Calculations on As on Si's site in diamond cubic Si [Fd-3m] (charge +1, no free-carrier scattering, 1e20 defects/cm³) with HSE06 (partly with r²SCAN force constants) + T-matrix and Boltzmann transport (remark: the same calculation in r2SCAN missed its lab check on dopants that give free carriers) yield a lattice thermal conductivity at 300 K with defect scattering from the mass difference only of 108 W m-1 K-1 and a κ_lat at 300 K with the defect modeled as a pure force-constant perturbation of 167 W m-1 K-1.
With r²SCAN + T-matrix and Boltzmann transport, we obtain for a fluorine-for-carbon substitution in 4H-SiC [P6₃mc] (4H polytype, hexagonal (h) C site, neutral, 1 unpaired electron, F relaxed off the site, averaged over directions) (remark: this method missed its lab check; leaves out scattering by the defect's spin or reorientation; may not be converged in the phonon mesh; rough, as it's largely extrapolated to long waves; rough, as a distortion around the defect is nearly unstable) a κph (T = 300 K, n_def = 1 × 10²¹ cm⁻³) of 58.1 W m-1 K-1.